| crystal | space group | case | method | remark | result |
|---|---|---|---|---|---|
| P3221 SiO2(01-11) on Pnma Ca2SiO4(100) | - | - | r2SCAN+rVV10 | - | work of separation 1.22 J/m²; interface dipole Δ 2.07 eV |
| LaV2O6(IO3) | Pbcm | Si on V's site, site 4c at 0.47 0.25 0, in equilibrium with the phases into which the crystal would decompose | r2SCAN with HSE06 band edges | further charges may be stable | formation energy (EF = Eg/2) 1.36 eV |
| potassium neptunium oxide (K3Np2O7) | #5 | - | r²SCAN | - | net magnetization 0.00 μB/atom |
| ScNiPtZn intermetallic | #119 | - | r²SCAN | - | electric field gradient (EFG) Vzz at nickel nuclei 0.01 ×10²¹ V/m²; electric field gradient (EFG) Vzz at platinum nuclei 5.43 ×10²¹ V/m² |
| La3IrPd2Sn3 intermetallic | #189 | - | r²SCAN | - | absolute value of the nuclear quadrupole coupling constant of iridium 65.4 MHz; position of the highest-frequency peak in the iridium NQR spectrum 32.7 MHz |
| tantalum platinum selenide (Ta2Pt3Se8) | #55 | Ta_Pt, site 2a at 0 0 0 | HSE | - | (2+/+) defect level above the top of the valence band 0.54 eV; (2+/+) defect level below the bottom of the conduction band 0.63 eV |
| brannerite-type CdV2O6 | - | Si_V | r2SCAN with HSE06 band edges | - | (2+/+) defect level above the top of the valence band 0.75 eV |
| Mg2Pt6B | P4/mmm | - | r²SCAN | - | width of the photon-energy range with hyperbolic dispersion 0.00 eV |